Calculated properties

Crystal  Symmetry  Theory  DOS(E_F) [per eV per atom]
Ba2Cu2SbAs  P-6m2  r2SCAN+rVV10  0.11
MnNi3Rh4  Pmma, No. 51  DFT-r2SCAN  1.03